Computed values

Q: What does r²SCAN give for Ca6BiPbN2 in Fm-3m?
A: The cell volume per atom is 23 Å3/atom.

Task: estimate the LDA result for orthorhombic Ga3Al3NAs5 in Pmm2 (remark: doubtful: it includes the strain energy of another functional's geometry).
Answer: E_f -0.3 eV/atom